Simulation summary

crystal & symmetry & system & method & hole mass (harmonic mean over directions) [m_e] & energy relative to the unstrained cell [meV/atom] & shear stress [GPa] & expt. \\
\hline
wurtzite ZnO & P63mc & +2.25% shear strain between [11-20] and [1-100] & DFT-PBEsol & 0.429 & 0.706 & 0.861 & unstrained ZnO (wurtzite, P63mc): hole mass = 0.59 m_e \\